formula & space group & system & functional & remark & result \\
\hline
Ta2NbW3(0 1 0) & Cmmm & t_film = 13.6 Å & DFT (r2SCAN) & - & average nearest-neighbour interatomic distance 2.755 Å; separation of the film's two opposite outermost atomic planes 11.37 Å; smallest interatomic separation 2.731 Å \\
MgRh2Al(1 1 0) & P4/mmm & t_film = 10.6 Å & r2SCAN+SOC & - & surface energy σ 2.02 J/m^2 \\
Zr3TiCo4Ge4 & Pm & - & DFT (PBEsol) & - & V/N 14.6 Å³/atom \\
BaSr3Ni2H8 & Amm2 & - & hybrid DFT (HSE06) & - & ΔEf -0.44 eV atom⁻¹ \\
NbRuPt2 & P4/mmm & Cu_Pt defect, 6.25% Cu substitution & DFT (LDA) & - & density of electronic states g(E) within roughly 0.4 eV on either side of the Fermi level 0.565 states/eV per atom \\
Li2MgTiO4 & I-4m2 & neutral V_O defect (6-fold site), 40-site supercell & DFT (r2SCAN) & - & mean radial displacement of the defect's first coordination shell (positive outward) 0.124 Å; max. displacement of host atoms 0.250 Å \\
TiMoN2 & P-3m1 & C_N defect, substituted fraction x = 1/18 & DFT (r2SCAN) & - & density of electronic states g(E) within roughly 0.4 eV on either side of the Fermi level 0.473 states/eV per atom \\
Au2Ag7 & P-62m & - & DFT (PBEsol) & without LO-TO splitting & highest optical phonon frequency at Γ 172 cm^-1 \\
Ti2PdS6 & P-1 & 2D form, 2L & HSE12 & - & computed lowest direct band-gap energy E_dir 1.632 eV \\
InGa2Al2BAs6 & Cm & - & PET-OMAD-S (machine-learned potential) & - & compression modulus 69 GPa \\
NbMoS4 & Cm & - & r2SCAN+D3(BJ) & - & density of electronic states g(E) within roughly 0.2 eV on either side of the Fermi level 0.460 states/eV per atom \\
Ta3In2Se6 & C2 & neutral In_Ta defect (site 2 of 2), 33 atoms per supercell, pure elements as reference & DFT (r2SCAN) & doubtful: the cells may differ in a second way, such as a distortion that only some of them made, so their differences needn't come from the stated change & defect formation enthalpy ΔHf 2.59 eV \\
Ni2InSn2 & - & (100) film, about 9 Å thick ({100} on the underlying tetragonal axes), with Bi for the outermost Sn & HISS+SOC & - & computed energy band gap 0.00 eV \\
LaPdGeN & P4/nmm & (100) surface, 7.9 Å film & DFT (LDA) & - & density of electronic states g(E) within roughly 0.2 eV on either side of the Fermi level 0.522 states/eV per atom \\
Ti2TaAlIr4Co8 & Fmm2 & - & GAM & - & total magnetic moment per atom 0.61 μ_B/atom \\
HfRh3Ge2 & P6_3/mmc & neutral Rh_i defect, 36 atoms per supercell, pure elements as reference & r2SCAN+D3(BJ) & - & defect formation enthalpy ΔHf 1.93 eV \\